Calculated properties

Compound  Space group  Theory  Magnetization M [μ_B/atom]
CaMnTiN3  C2/m  r2SCAN+U  0.00